amorphous mixed oxide of indium, gallium and zinc in the atomic proportions 1:2:1, Zn atom (bonded to 4 O; 3.41 Å from the defect) at an O vacancy (charge +2; the missing O was bonded to 1 In and 2 Ga; nearest metals In at 1.8 Å, Ga at 2.1 Å, Ga at 2.9 Å, Zn at 3.2 Å and Ga at 3.3 Å) by LAK on r2SCAN geometries (remark: such values missed their lab check; a learned potential made the glass) => quadrupole coupling C_Q of ⁶⁷Zn 17.1 MHz
isolated neutral P–Ti atom pair, for the lowest-energy unrestricted determinant found by scalar-relativistic Hartree-Fock (remark: unlike r2SCAN's) => net number of unpaired spins (0.4 Å apart) 3, net number of unpaired spins (0.45 Å apart) 3, net number of unpaired spins (0.5 Å apart) 3, net number of unpaired spins (0.6 Å apart) 3, net number of unpaired spins (0.7 Å apart) 5, net number of unpaired spins (0.8 Å apart) 5
the reaction Mo(C6H6)2* → Mo(C6H6)* + C6H6* on Mo(110) precovered with 1.1 C6H6 per nm², 1.75 nm² cell by harmonic transition-state theory on optB88-vdW//rev-vdW-DF2 (remark: the same calculation in rev-vdW-DF2 missed its lab check on clean surfaces' barriers; the barrier may be too high, as the path starts above the reactants' lowest state; a lower path, on which other bonds change too, may exist; the path may rise further; any barrier to entering the layer is left out; only an estimate, as no saddle converged; may be too fast, as any rise to the separated fragments isn't counted) => log10 of the reaction probability per collision from the gas (300 °C, if the layer doesn't block it) -2.6
periclase (MgO), P substituting for O by HSE06 (remark: the host's gap may be too narrow; not checked against measurements) => transition level above valence band (+3/+1) 2.10 eV, transition level below conduction band (+3/+1) 4.44 eV, transition level above valence band (+1/0) 2.16 eV, transition level below conduction band (+1/0) 4.37 eV, transition level above valence band (0/-1) 3.13 eV, transition level below conduction band (0/-1) 3.40 eV
ordered In0.125Al0.875N (Cm, #8), Hf substituting for Al, chemically ordered alloy, 4b position with a first shell of 4 N at a mean radius of 1.89 Å, each μ fixed at its elemental-phase value by HSE06 (remark: a lower state may be missing; a hybrid suits this metal reservoir poorly; not checked against measurements) => formation energy with Fermi level in mid gap 0.13 eV, most stable charge with Fermi level in mid gap 1 e, formation energy with Fermi level at valence band top (charge +1) -2.14 eV, formation energy with Fermi level at valence band top (charge 0) 2.24 eV
polar Pca2₁ phase of Hf0.5Zr0.5O2 with 12.5 cat.% Ti, fully relaxed Hf14Zr14Ti4O64 supercell, one special quasi-random structure by r2SCAN+rVV10 => effective coordination number of Ti 6.0, mean bond length of Ti 2.012 Å, effective coordination number of Hf 6.7, mean bond length of Hf 2.126 Å, effective coordination number of Zr 6.7, mean bond length of Zr 2.140 Å
chlorine interstitial (Cl_i) in a-In-Ga-Zn-O with In:Ga:Zn = 2:2:1, vs. ½Cl2, Fermi level set to the CB edge, relaxed site structure for q = -1: twofold-coordinated chloride, r(Cl–Zn) = 2.40 Å and r(Cl–In) = 2.54 Å by HISS (remark: a learned potential made the glass; not checked against measurements; one site in one model; includes a lasting rearrangement of the glass) => formation energy (charge -1) -1.01 eV
a free-standing (100) film of 5 cation layers cut from rock salt (Fm-3m) GaN, bare by r2SCAN+rVV10 (remark: the same calculation in HSE06 missed its lab check; the k-mesh can miss a band edge) => ionisation energy (from the bulk band edge, mean of both faces) 4.88 eV
amorphous HfO2 with 6.7 OH per nm², reaction O-H* + HfCp2Me2 → O-Hf(C5H5)2Me* + CH4 (HfCp2Me2 = bis(cyclopentadienyl)dimethylhafnium) at a full inhibitor layer of butanethiol (bound by BuSH + OH* → C4H9S* + H2O; 3.3 per nm²), less one molecule per cell,, 1.19 nm² cell by optB88-vdW//r2SCAN+rVV10 (remark: not checked against measurements; one patch of a glass that a learned potential made) => reaction energy (from the separated reactants to the adsorbed products) -2.86 eV, reaction energy (from the separated reactants to the separated products) -2.69 eV
reaction Rh(cod)(Cp)* + O* → Rh(cyclo[CCHCHCHCH])(cod)* + OH* on Rh(111) precovered with 7.6 O per nm², 1.57 nm² cell, cod: 1,5-cyclooctadiene by harmonic transition-state theory on rev-vdW-DF2 (remark: this method missed its lab check on clean surfaces' barriers; the layer rearranges into a higher form than its reference, and a lower one may exist; the search may have missed a lower arrangement of the layer; may be too fast, as any rise to the separated fragments isn't counted) => log10 of the forward rate constant in s⁻¹ (200 °C, per site at unit coverages) 8.4, log10 of the forward rate constant in s⁻¹ (300 °C, per site at unit coverages) 9.2, log10 of the forward rate constant in s⁻¹ (400 °C, per site at unit coverages) 9.7
gaseous RuS⁺, sextet, cation of: ruthenium monosulfide by ωB97X-D3(BJ) (remark: a ground state's spin is unsure) => Hirshfeld charge on the Ru atom 0.89 e, Hirshfeld charge on the S atom 0.11 e, Hirshfeld spin population on the Ru atom 3.58, Hirshfeld spin population on the S atom 1.42
aqueous cleavage of the Si-O bond of Si(OH)2-O in the ring Si(OH)2O(Si(OH)2O)3 (a cluster model of SiO2) by OH⁻, 3 added explicit waters, c(etchant) = 1 mol/L, along the associative path by PBE0-D3(BJ)/SMD//B3LYP-D4 (remark: this method missed its lab check) => Gibbs energy of the reactant complex relative to the separated reactants (25 °C) -55.8 kJ/mol, Gibbs energy of the first transition state relative to the separated reactants (Si-O forms and H transfer, 25 °C) -6.8 kJ/mol, Gibbs energy of the intermediate relative to the separated reactants (adduct, 25 °C) -11.7 kJ/mol, Gibbs energy of the second transition state relative to the separated reactants (Si-O breaks, 25 °C) 4.3 kJ/mol, Gibbs energy of the product complex relative to the separated reactants (25 °C) -42.1 kJ/mol